Calculated properties

formula, system, functional, remark, result
amorphous InGaZnO4 bearing 6.9 OH groups per square nanometer, "Cl atom (bonded to Ta; Cl-Ta 2.29 Å; one of 2 alike) of intact adsorbed TaCl5, areal coverage of 0.86 per square nanometer", r2SCAN ΔSCF on r2SCAN+rVV10 geometries, "its lab check passed, but had no case like this; one small patch, and a learned potential made the glass; the surface is metastable, as it has a lower form; at best metastable, as a reacted form is lower; a bond of the surface opens", "core-level Cl 2p3/2 binding energy (from the vacuum level of the adsorbate-free surface, calibrated to one measured line) 203.97 eV"
La substituting for Zr paired with an O vacancy at the 180° domain wall on (010) in polar orthorhombic (Pca2₁) ZrO2, "wall propagation by O passage through the cation plane, tetragonal mode flipped with zero polar-layer shift (local Pbca stacking), total defect charge +1, sites (0, 0, 0) and (-0.25, -0.25, -0.25) of the nonpolar prototype cell, 3-fold O site, areal pair density 1/(54 Å²)", HSE06 on r2SCAN+rVV10 geometries, not checked against measurements, barrier for the same area of wall without the defect 0.768 eV